Calculated properties

Within optB88-vdW, Ge substituting for As in BaCaAs2 (P-6m2) (1 in 16) (remark: doubtful: it includes the strain energy of another functional's geometry) is found to have a substitution energy of 1.4 eV.
A (010)-oriented surface of GaAl₄As₂Sb₃ (Cm) (8.4 Å thick) was studied in HSE, where its IP equals 5.4 eV.
The (010) surface of HgZnSSe (Pm) (6.0 Å film) was studied in DFT-LDA (remark: doubtful: it includes the strain energy of another functional's geometry), where its surface energy per unit area equals 0.5 J m-2.
Within r²SCAN, Sc₃Si₂ (P4/mbm) is found to have an average DOS within approximately ±0.4 eV of the Fermi level of 0.818 states/eV per atom.